Calculated properties

| Formula | Symmetry | System | Method | Result |
|---|---|---|---|---|
| intermetallic Th₂TiIr₃Al₈ | Cmcm, #63 | - | DFT (r2SCAN) | density 8.86 g cm⁻³; formation energy with respect to competing phases 62 meV per atom; E_coh per atom 5.58 eV atom⁻¹; density of states at the Fermi level 0.11 per eV per atom |
| Pb₂LuSbO₆ | R3, #146 | - | DFT (r2SCAN) | hole effective mass in the heaviest direction 1.87 mₑ; energy separation between the highest and second-highest valence bands at the VBM k-point 0.60 eV; minimum CB to CB+1 separation ΔE_min around the CBM 1.20 eV; minimum splitting between the top two valence bands near the VBM 0.15 eV |
| LuCdCCl | P-3m1 | gap: own, wavelength: 589, thickness: 500 | r2SCAN+rVV10 with independent particles and r2SCAN+rVV10's gap | independent-particle electronic dielectric constant 7.84 |
| rhombohedral perovskite cesium tribromogermanate | - | gap: G0W0, wavelength: 1550, thickness: 500 | r2SCAN+rVV10 | computed Kane parameter E_p for the transition across the lowest direct bandgap 3.23 eV |
| Mn₇NiSi₁₂P | Cc, #9 | - | DFT (r2SCAN) | density 5.44 g cm⁻³; E_coh per atom 4.37 eV atom⁻¹ |
| barium palladium platinum oxide (BaPdPtO₄) | Pnma, #62 | - | DFT (r2SCAN) | net magnetic moment μ 0.0 μB per atom |
| intermetallic TaTc | Pm-3m, #221 | - | DFT (PBEsol) | electron-phonon resistivity ρ_e-ph at room temperature in the lowest-resistivity direction (SOC included) 3.92 micro-ohm cm; maximum-to-minimum directional resistivity ratio including the spin-orbit interaction 1; phonon-limited resistivity at 77 K from the Ziman formula, including spin-orbit coupling 0.48 micro-ohm cm; phonon-limited TCR at room temperature with SOC 0.38 % per K; Drude relaxation time at room temperature with spin-orbit coupling 41.6 fs; PBEsol+SOC intraband plasma frequency 5.48 eV |
| intermetallic LiZnGa | P-3m1, #164 | - | DFT (r2SCAN) | net magnetic moment μ 0.0 μB per atom |